{"compound": "Y2GeSiO7", "space_group": "Pm, #6", "system": "+2% biaxial strain in the (001) plane, other dimensions held", "method": "MACE-MPA-0 (machine-learned potential)", "total energy per atom referenced to zero strain [meV per atom]": 8.181, "mean in-plane normal stress in the tension-positive convention [GPa]": 4.479}